Within HSE, Y$_{4}$SeS$_{3}$Te$_{2}$ [C2] is found to have a calculated band gap of 2.49 eV. Within HISS, PdNiIn$_{2}$ [P4/mmm] is found to have a calculated band gap of 0.00 eV.